Computed values

Formula  Symmetry  Case  Method  Remark  Result
cubic boron nitride  -  pair made of beryllium incorporated on the boron sublattice and beryllium incorporated on the boron sublattice, charge 0, atom: Be with 4 N at 1.62 to 1.71 Å, part of the defect  r2SCAN  the ground state's spin is unsure  net Bader charge on Be in the ground state 1.66 e
wurtzite beryllium oxide  P6_3mc, no. 186  boron incorporated on the beryllium sublattice, defect charge of -1  r2SCAN  -  mean Bader charge per atom for 2 Be atoms lying 2.7 Å from the defect center 1.72 e; mean Bader charge per atom for 2 Be atoms lying 2.8 Å from the defect center 1.72 e; Bader charge on a single Be atom at 3.3 Å from the defect centre 1.72 e; mean Bader charge per atom for 2 Be atoms lying 3.4 Å from the defect center 1.72 e; mean Bader charge per atom for 2 O atoms lying 3.6 Å from the defect center -1.72 e
Ti2AlC (titanium aluminum carbide)  P6_3/mmc, no. 194  beryllium diffusion via vacancies, substituting for Al, as a complex with a vacant Al site  r2SCAN  -  Q_Bader(Be), lowest-energy state -0.69 e; magnetic moment of Be in the lowest-energy state 0 Bohr magnetons; ground-state relaxation volume -3.3 Å^3; shortest Be-Ti distance in the lowest-energy state 2.77 Å; shortest Be-Al distance in the lowest-energy state 2.77 Å
TiAlN2 (titanium aluminum nitride)  I4_1/amd, no. 141  interstitial beryllium (Be_i) diffusion, ordered alloy  r2SCAN  -  Bader charge on Be at the saddle point 1.63 e; local magnetic moment on Be in the transition state 0 Bohr magnetons; saddle-point relaxation volume 11.5 Å^3; shortest Be-N interatomic distance at the saddle point 1.59 Å; shortest Be-Al interatomic distance at the saddle point 1.94 Å
TiSi  Pnma  interstitial Be  r2SCAN  -  partial charge on beryllium from Bader analysis 0.93 e; local magnetic moment on Be 0 Bohr magnetons; V_rel 7.8 Å^3; nearest Be–Ti separation 2.23 Å; nearest Be–Si separation 2.23 Å
ruthenium monosilicide  Pm-3m, no. 221  beryllium diffusion via vacancies, substituting for Ru, as a complex with a vacant Ru site  r2SCAN  -  Bader charge on Be at the saddle point 1.53 e; local magnetic moment on Be in the transition state 0 Bohr magnetons; saddle-point relaxation volume 0.2 Å^3; shortest Be-Si interatomic distance at the saddle point 2.20 Å; shortest Be-Ru interatomic distance at the saddle point 2.51 Å
zincblende gallium arsenide  F-43m, no. 216  pair made of hydrogen at an interstitial site and beryllium incorporated on the gallium sublattice, charge 0, atom: Be with 3 As at 2.22 to 2.23 Å, part of the defect  r2SCAN  -  net Bader charge on Be in the ground state 1.55 e
niobium diboride  P6/mmm, no. 191  beryllium incorporated on the niobium sublattice  r2SCAN  -  partial charge on beryllium from Bader analysis 1.68 e; local magnetic moment on Be 0 Bohr magnetons; V_rel -3.0 Å^3; nearest Be–B separation 2.05 Å; nearest Be–Nb separation 2.50 Å